First-principles data

crystal; space group; case; functional; result
In5N2PAs2; No. 44; (100) slab, 5.9 Å thick film; r²SCAN; theoretical smallest direct gap 0.994 eV
lanthanum cobalt gallium germanide La3CoGa3Ge2; No. 157; neutral native gallium interstitial (Ga_i), 27-atom supercell; HSE06; "N(E) within ~0.4 eV of E_F 0.287 states/eV per atom; spin polarization near the Fermi level 3.07 %; total magnetic moment per cell 4.028 Bohr magnetons; max. atomic spin moment m_s 1.687 Bohr magnetons"
Zr6C2N; P42/mnm; (001) surface, 10.0 Å film; r²SCAN; N(E) within ~0.2 eV of E_F 0.739 states/eV per atom
Cd2MgSTe2; No. 44; -; HSE06; theoretical band-gap energy 1.8 eV